Calculated properties

- 5-atom Sn nanocluster on Ru(0001) with O occupying 25% of the hcp hollows in a (2×2) superstructure, lowest-energy geometry found, no chemical reaction with the support: r2SCAN+rVV10 (remark: this method missed its lab check; the slab's magnetism may be an artefact) average adatom–adatom binding energy per atom of the cluster, isolated-adatom reference (positive = attractive) 0.05 eV, energy cost of splitting off one atom as an isolated adatom 0.27 eV, cluster binding energy per atom with respect to atoms in vacuum (> 0 if bound) 4.31 eV, energy cost of dividing into two surface-bound clusters with 3 and 2 atoms -0.02 eV